Simulation summary

Formula	Space group	System	Functional	Remark	log₁₀ K_eq for the pairing reaction X + Y ⇌ XY at 100 °C (dilute limit, concentrations normalized per host atom)	log₁₀ K_eq for the pairing reaction X + Y ⇌ XY at 400 °C (dilute limit, concentrations normalized per host atom)
Mo	Im-3m	Ru-H pair (Ru on Mo's site and interstitial H), 108-site supercell	r²SCAN	not checked against measurements; only an order of magnitude, with no vibrational entropy	2.1	1.5
nickel monoaluminide	Pm-3m	Cl_Ni–O_Ni pair (with O off-center), CsCl type structure, 108-site supercell	RPBE on rescaled r2SCAN geometries	not checked against measurements; may include binding to the vacancy beside O; the two sharing one site, which wasn't tried, may be lower; the interaction reaches far, so further shells and periodic images may matter; only an order of magnitude, with no vibrational entropy	8.3	5.0
rhodium metal	Fm-3m	interstitial O paired with Mn substituting for Rh, 108-site supercell	r²SCAN	not checked against measurements; only an order of magnitude, with no vibrational entropy	8.9	5.2
NiSi	Pnma	As-As pair (As on Si's site), MnP type structure, 96-site supercell	RPBE on rescaled r2SCAN geometries	not checked against measurements; only an order of magnitude, with no vibrational entropy	1.0	0.9
Al	Fm-3m	Ti-F pair (Ti on Al's site and F off-centre on a vacant Al site), 108-site supercell	PBEsol on rescaled r2SCAN geometries	not checked against measurements; may include binding to the vacancy beside F; the interaction reaches far, so further shells and periodic images may matter; may not be converged with the k-mesh; only an order of magnitude, with no vibrational entropy	2.2	1.7
ruthenium	P63/mmc	interstitial C paired with Mo substituting for Ru, 96-site supercell	PBEsol on rescaled r2SCAN geometries	not checked against measurements; only an order of magnitude, with no vibrational entropy	3.5	2.3
cobalt	Fm-3m	interstitial N paired with Ti substituting for Co, 108-site supercell	RPBE on rescaled r2SCAN geometries	not checked against measurements; only an order of magnitude, with no vibrational entropy	5.8	3.6